Computed values

| Crystal | Space group | Method | Result |
|---|---|---|---|
| C13H18N4O3 | C2/c | r2SCAN+rVV10 | shortest H–O distance 0.97 Å; shortest H–N distance 1.02 Å; shortest C–H distance 1.08 Å; shortest C–O distance 1.25 Å; shortest C–N distance 1.34 Å; NN C–C separation 1.39 Å |
| VBiBaO5 | P-1 | r2SCAN meta-GGA | mean Ba Bader volume 24.0 Å3; mean Bi Bader volume 22.4 Å3; mean V Bader volume 7.6 Å3; mean O Bader volume 16.8 Å3 |